Calculated properties

At the r²SCAN level, the 151Eu Mössbauer spectrum of Eu(SO4)F (Pnma) shows an isomer shift against EuF3 (Eu) of 1.3 mm/s.
At the r²SCAN level, the 151Eu Mössbauer spectrum of LiEuUF8 (I-4) shows an isomer shift against EuF3 (Eu) of -3.1 mm/s.
At the r²SCAN level, 151Eu Mössbauer spectroscopy of EuPd$_{2}$Ge (#62) shows an isomer shift against EuF3 (Eu) of -6.6 mm/s, a quadrupole coupling (Eu) of 12.31 mm/s, a field gradient Vzz (Eu) of 9.79 ×10²¹ V/m² and a field gradient's asymmetry (Eu) of 0.54.
At the r2SCAN+rVV10 level, the 151Eu Mössbauer spectrum of EuMg2Bi2 (P-3m1) shows an isomer shift against EuF3 (Eu) of -12.4 mm/s, a quadrupole coupling (Eu) of -0.68 mm/s, a field gradient Vzz (Eu) of -0.54 ×10²¹ V/m² and a field gradient's asymmetry (Eu) of 0.00.